ScIrGa2 (P2_1/m) by GGA-PBEsol (remark: without LO-TO splitting) -> highest zone-center phonon 235 cm⁻¹
Y2Pt6P (R-3m) by PET-OMAD-S (machine-learned potential) (remark: without LO-TO splitting) -> highest zone-center phonon 439 cm⁻¹
Rh5CoAl4 (P4/mmm) by PET-OMat-S (machine-learned potential) (remark: without LO-TO splitting) -> highest zone-center phonon 391 cm⁻¹
In3GaSe3S (Pm) by rVV10 (remark: without LO-TO splitting) -> highest zone-center phonon 287 cm⁻¹
Sr2ZnNBi (P2_1/m) by PET-MAD-S 1.6+D3(BJ) (machine-learned potential) (remark: without LO-TO splitting) -> highest zone-center phonon 622 cm⁻¹
Ga5P3As2 (Imm2) by GGA-PBEsol (remark: without LO-TO splitting) -> highest zone-center phonon 376 cm⁻¹
MnFe2Ni3 (P4/nmm) by MEAM (force field) (remark: without LO-TO splitting) -> highest zone-center phonon 270 cm⁻¹
TiV2Ru (F-43m) by PET-OMAD-S (machine-learned potential) (remark: without LO-TO splitting) -> highest zone-center phonon 279 cm⁻¹
Co3In2O8 (C2/m) by GGA-PBEsol (remark: without LO-TO splitting) -> highest zone-center phonon 675 cm⁻¹
SrAg3Ga (I4mm) by GGA-PBEsol (remark: without LO-TO splitting) -> highest zone-center phonon 188 cm⁻¹
Ti3Ru (Immm) by DFT-LDA (remark: without LO-TO splitting) -> highest zone-center phonon 295 cm⁻¹
CoPt2Cu2 (R-3m) by EAM (force field) (remark: without LO-TO splitting) -> highest zone-center phonon 251 cm⁻¹
Tl2PdClBr3 (Amm2) by GGA-PBEsol (remark: without LO-TO splitting) -> highest zone-center phonon 307 cm⁻¹
Y3AsS2 (P-3m1) by PET-OMAD-S (machine-learned potential) (remark: without LO-TO splitting) -> highest zone-center phonon 282 cm⁻¹
TaNb2CrN2 (P4/nmm) by GGA-PBEsol (remark: without LO-TO splitting) -> highest zone-center phonon 598 cm⁻¹
RbLiSnCl6 (P312) by SevenNet-0 (machine-learned potential) (remark: without LO-TO splitting) -> highest zone-center phonon 294 cm⁻¹